supported Sb_3 cluster on bare InP(110), lowest-lying isomer found, unreacted with the support
functional: rev-vdW-DF2
remark: the same calculation in r2SCAN+rVV10 missed its lab check
binding energy per atom against isolated adatoms (positive if bound): 0.50 eV
energy to detach one atom as an isolated adatom: 0.83 eV
binding energy per atom against free atoms (positive if bound): 2.68 eV

Zn substituting for Ni at the Σ9 (221)[1-10] symmetric tilt grain boundary in CsCl-type NiAl, 1.35 solute atoms per nm²
functional: r2SCAN
remark: a lower structure may exist
shortest Zn-Ni distance: 2.39 Å
shortest Zn-Al distance: 2.48 Å
Bader charge of the Zn solute: -0.91 e
expansion normal to the boundary, relative to the clean one: 0.05 Å

α-cristobalite SiO2(101) surface with 4.9 single silanol groups per nm², band of the O-H stretch of hydrogen-bonded OH bonded to Si (the higher in wavenumber of 2 such; one mode per cell) at the reacting site after the step Ge-O-H* + Hf(NMe2)4 → Ge-O-Hf(NMe2)3* + HNMe2 (earlier: GeCl4 binds at O-H and loses Cl as HCl, then H2O replaces the grafted group's Cl with OH, releasing HCl (three times)), A_cell = 1.6 nm²
functional: rev-vdW-DF2
remark: the product may have lower forms
mean length of the stretching bonds: 0.991 Å

GaN, boron–fluorine defect pair (B_Ga–F_i), charge 0, spin 1/2, about Cs symmetry, nucleus: F with 1 B at 1.38 Å, part of the defect, 2.0 Å from the atom with the most spin
functional: PBEsol on HSE06 geometries
remark: in a test radical the isotropic part was over 25% off the all-electron value
isotropic ¹⁹F hyperfine coupling a: 934 MHz
axial ¹⁹F hyperfine coupling b (A∥ = a + 2b): 115 MHz

EtOH adsorbed on fluorinated α-Al2O3(1-102), with 8.2 terminal F and 8.2 bridging F per nm², adsorbed without dissociation, 0.82/nm²
functional: HSE06-D3//r2SCAN+rVV10
remark: not checked against measurements; the surface is metastable, as it has a lower form; a bond of the surface opens
adsorption energy (negative if bound): -2.22 eV

gas-phase dissociative electron attachment e⁻ + YH(OiPr)2 → YH(OiPr) + OiPr⁻
functional: r2SCAN-D4//ωB97X-D3(BJ)
remark: not checked against measurements
thermochemical threshold energy at 0 K: 3.09 eV

gaseous dichloro(methyl)aluminium (AlMeCl2), C atom (bonded to 3 H and Al), isolated gas-phase molecule
functional: CCSD(T) with a fixed core hole on r2SCAN+rVV10 geometries
remark: its lab check passed, but lacked some of these elements
core-level C 1s binding-energy shift (relative to C bonded to 4 H in gaseous CH4): -0.53 eV

bare anatase-phase TiO2 (101) substrate, Si atom (bonded to H and 3 C) of intact adsorbed SiHMe3, areal coverage of 0.86 per square nanometer
functional: r2SCAN+rVV10
bond length Si-H: 1.51 Å
bond length Si-C: 1.86 Å
height above the adsorbate-free surface's top heavy atom: 2.4 Å